DFT results

Q: What does HSE06 on r2SCAN geometries give for an In atom (bonded to 5 O; 3.96 Å from the defect) at an O vacancy with one H 2.3 Å away (charge -1; as H on metal; the missing O was bonded to 1 In and 3 Zn; the metals nearest to the vacant site are In at 1.9 Å, Zn at 2.0 Å, Zn at 2.2 Å, Zn at 2.2 Å and In at 3.0 Å) in amorphous In-Zn oxide (In:Zn = 1:1) (remark: such values missed their lab check, which had only other elements; a learned potential made the glass; it may ionize in a larger cell; metals trap two of the electrons, and in HSE06 such forms are almost never as stable as charge +1)?
A: The ¹¹⁵In NQCC (C_Q) is -170 MHz.